First-principles data

According to DFT-PBEsol, LuBiC3N6 (space group R3) (+2% biaxial strain in the (0001) plane, other dimensions held) has a m_h* (harmonic average over directions) of 1.437 m_e, an E_strained − E_unstrained of 4.263 meV/atom and an average in-plane normal stress (+ tensile, − compressive) of 2.272 GPa.
At the DFT (LDA) level, Hf2ZrCo3 (space group P4/mmm) (remark: doubtful) shows a V/N of 14.7 Å^3/atom.